Calculated properties

Q: What does PBEsol give for MgSnPAs (010) [No. 9] (12.7 Å film)?
A: The surface formation energy is 0.7 J/m².

Q: What does optPBE-vdW give for Au5CuSn6 (11-20) [No. 162] (7.4 Å film) (remark: doubtful: it includes the strain energy of another functional's geometry)?
A: The surface formation energy is 0.7 J/m².

Q: What does PET-OMat-S (machine-learned potential) give for SrMg3La2 (110) [No. 123] (11.3 Å film)?
A: The surface formation energy is 0.6 J/m².

Q: What does r²SCAN+SOC give for Ta2Nb9 (001) [No. 12] (18.6 Å film) (remark: doubtful: it includes the strain energy of another functional's geometry)?
A: The surface formation energy is 2.7 J/m².

Task: estimate the HSE06 result for In3Al2P3Sb2 (11-20) [No. 160] (6.3 Å film) (remark: doubtful: it includes the strain energy of another functional's geometry).
Answer: surface formation energy 0.6 J/m²

Q: What does N12-SX give for MgBe2Zn2S5 (11-20) [No. 160] (3.7 Å film) (remark: doubtful: it includes the strain energy of another functional's geometry)?
A: The surface formation energy is 0.3 J/m².

Q: What does PBEsol give for Cs2SnCl2At2 (100) [No. 139] (11.1 Å film)?
A: The surface formation energy is 0.1 J/m².

Task: estimate the PBEsol result for the (010) surface of Sc3AsTe2 [C2/c] (18.0 Å film).
Answer: surface formation energy 1.2 J/m²